When a C atom (in C7H5CoO2; bonded to H, 2 C and Co; one of 5 alike) of reacted CoCp(CO)2 (inserted into a surface Si-O bond) on dehydrated amorphous SiO$_{2}$ with strained, exposed Si sites and 1.4 free OH/nm² (surface coverage 0.69 nm⁻²) is calculated with r²SCAN on r²SCAN+rVV10 geometries (remark: one small patch, and a learned potential made the glass; the surface is metastable, as it has a lower form; other products may be lower), the net Bader charge of the carbon atom in the ground state is -0.13 e, the atoms-in-molecules (AIM) charge on C with the core vacancy present and its charge counted is -1.20 e, the screening electrons gained by the adsorbate with the core hole (Bader count, which overstates charge transfer) is 0.28 and the difference between the highest and lowest initial-state C 1s shifts of like atoms is 0.28 eV.
We ran transition-state theory on r²SCAN+rVV10 on the reaction HfCp(OMe)3 → Hf(C5H5)(OMe)2* + OMe* (HfCp(OMe)3 = (cyclopentadienyl)trimethoxohafnium) on bare Ru(0001) (1.01 nm² cell, gas at 10 Pa) (remark: this method missed its lab check on sticking probabilities; with estimated vibrations) and found that its log10 A (s⁻¹), reaction from the adsorbed state, 250 °C is 13.6 and its log10[k(250 °C)/s⁻¹] for the adsorbed precursor state reacting is 8.4.
We ran r²SCAN+rVV10 on ZrCl$_{4}$ on an isolated h-BN monolayer (no support) (associative (non-dissociative) adsorption at 0.74 nm⁻²) and found that its adsorbate charge state from Bader charge analysis (net charge, electron gain negative) is 0.00 e and its vacuum energy level shift on adsorption is 0.06 eV.
When the reaction CH$_{3}$C(O)OOH + SiH$_{2}$(OH)(SiH$_{2}$OH) → CH$_{3}$COOH + SiH$_{2}$(OH)(OSiH$_{2}$OH) in aqueous solution (1 M undissociated species in pure water, implicit solvent only) is calculated with PBE0-D3(BJ)/SMD//B3LYP-D4 (remark: checked against only a few measurements), the Δ$_{r}$G(25 °C) is -544.8 kJ mol⁻¹.
When the reaction MoO(Cp)* → MoO* + (Cp)* on Mo(321) is calculated with harmonic transition-state theory on rev-vdW-DF2 (remark: this method missed its lab check on barriers), the log10(k$_{f}$/s⁻¹) at 200 °C is 8.1, the log10(k$_{f}$/s⁻¹) at 300 °C is 8.9, the log10(k$_{f}$/s⁻¹) at 400 °C is 9.5 and the log10 of the reverse reaction rate per site in s⁻¹ at unit coverages and 300 °C is 6.0.
When the point defect Sb$_{\mathrm{In}}$ in ZnInGaO$_{4}$ (indium gallium zinc oxide) [R3m] (ordered structure, charge state +2, phonon-carrier scattering neglected, defect concentration 1×10²⁰ cm⁻³, directionally averaged) is calculated with r²SCAN + T-matrix and Boltzmann transport (remark: this method missed its lab check on dopants that give free carriers; the defect's scattering is probably a little low; the real, disordered material conducts heat much less well), the 200 K lattice thermal conductivity is 37.7 W m⁻¹ K⁻¹, the 400 K lattice thermal conductivity is 16.1 W m⁻¹ K⁻¹ and the 600 K lattice thermal conductivity is 10.3 W m⁻¹ K⁻¹.
We ran LAK on r²SCAN geometries on an O atom (bonded to 4 In; 2.94 Å from the defect) at an O vacancy holding one H (charge +1; as H on metal; the missing O was bonded to 2 In and 1 Ga; nearest metals In at 2.0 Å, In at 2.2 Å, Ga at 2.9 Å, In at 3.3 Å and In at 3.9 Å) in amorphous In-Ga-Zn oxide (In:Ga:Zn = 4:1:1) (remark: such values missed their lab check; a learned potential made the glass; includes a lasting rearrangement of the glass) and found that its NQCC C_Q for ¹⁷O is -2.02 MHz.
When Rh_6/TiN(100) (clean surface) (without surface reaction) is calculated with DFT (PBEsol) (remark: the same calculation in r2SCAN+rVV10 missed its lab check; a larger cell may hold a lower, longer shape), the energy of the heaped or upright form less the flat-lying form is -0.86 eV.
When an m-ZrO$_{2}$ (010) slab in vacuum (P21/c, 6 cation layers) (biaxially strained by +3%, no adsorbates) is calculated with r²SCAN+rVV10 (remark: not checked against measurements), the average nearest-neighbour bond length in cation plane 1 counted inwards from the surface (mean of upper and lower faces) is 2.120 angstrom, the average nearest-neighbour bond length in cation plane 2 counted inwards from the surface (mean of upper and lower faces) is 2.165 angstrom and the average nearest-neighbour bond length in cation plane 3 counted inwards from the surface (mean of upper and lower faces) is 2.154 angstrom.
We ran r2SCAN meta-GGA on the point defect Sn$_{\mathrm{B}}$ in cubic boron arsenide [F-43m] (q = +1) and found that its d_Sn–As (4 nearest As) is 2.43 angstrom and its Sn–As bond-stretching force constant (4 nearest As neighbours) is 13.5 eV/Å².
We ran ωB97X-D3(BJ) on gaseous As(OEt)⁻ (doublet, anion of: ethoxoarsenic) and found that its As partial atomic charge (Hirshfeld) is -0.58 e, its Hirshfeld charge of the OEt ligand is -0.42 e, its Hirshfeld atomic spin population of arsenic is 0.88 and its ethoxy group spin population (Hirshfeld) is 0.12.
When V$_{\mathrm{O}}$–H$_{\mathrm{i}}$ in monoclinic hafnium dioxide (charge +1, at a 3-fold site of O, C1 symmetry, atom: the defect's H, with 3 Hf and 2 O as neighbours) is calculated with r2SCAN meta-GGA (remark: the H fills the vacancy), the largest eigenvalue of the on-site force-constant matrix (all other atoms held fixed) is 6.61 eV/Å², the on-site force constant along the intermediate principal axis (all other atoms fixed) is 4.44 eV/Å², the smallest eigenvalue of the on-site force-constant matrix with all other atoms held fixed is 2.10 eV/Å² and the harmonic ZPE(H) − ZPE(D) is 57 meV.
We ran LAK on Lu$_{3}$Ir$_{2}$Ge$_{3}$ [Cmcm] (structure optimized with r2SCAN, axes chosen so that c > b > a) and found that its ρλ along the a axis at constant λ is 16.9 ×10⁻¹⁶ Ω m², its ρλ along the b axis at constant λ is 36.2 ×10⁻¹⁶ Ω m², its c-axis ρ₀λ figure of merit in the constant-mean-free-path approximation is 29.6 ×10⁻¹⁶ Ω m² and its product of bulk resistivity and electron mean free path ρ$_{0λ}$ (constant λ, conductivity averaged over directions) is 24.9 ×10⁻¹⁶ Ω m².
We ran r²SCAN+rVV10 on a free-standing (001) film of 2 cation layers cut from α-PbO2-type (Pbcn) TiO2 (indexed on a 4.5 × 5.5 × 4.9 Å cell, bare) (remark: not checked against measurements; these methods wrongly put other TiO2 phases below rutile) and found that its excess energy of the underlying bulk polymorph over bulk rutile (P42/mnm) is -26.6 meV per cation.
When a (211)-oriented surface of VAl$_{3}$ (vanadium trialuminide) [I4/mmm] (outer planes as cut: Al/Al/Al/V at depths of 0.0/0.4/0.8/1.2 Å, axes: 3.8 × 3.8 × 8.3 Å) is calculated with optB88-vdW//rev-vdW-DF2 (remark: not checked against measurements), the work function φ is 4.38 eV.
We ran ωB97M-V//ωB97X-D3(BJ) on gaseous GeCl2(NH2) (name: amidodichlorogermanium) and found that its ΔE for cation relaxation from the neutral equilibrium structure is -1.17 eV and its energy change of the anion on relaxation from the neutral geometry is -1.03 eV.